Simulation summary

According to r2SCAN+rVV10, Na₂ZnGeS₄ (I-4) has a volume of 22.2 A^3/atom.
According to r2SCAN, Na₂Sr₂Hg (I4/mmm) has a formation energy from the elements of -0.25 eV/atom.